Calculated properties

r2SCAN predicts that In4Sb3N [P-43m, No. 215] has a calculated band-gap energy of 0.00 eV.

HSE06 gives CaMg7V8O16 [P-1, No. 2] a cell volume per atom of 9.8 Å^3/atom.